First-principles data

formula, symmetry, system, functional, calculated lowest direct band-gap energy E_dir [eV]
orthorhombic B3N2P, Imm2, "+3.6% (100) biaxial strain, out-of-plane dimension fixed", evGW0@r²SCAN, 1.647
monoclinic In2Ti2O7, C2/m, -, hybrid DFT (HSE06), 4.881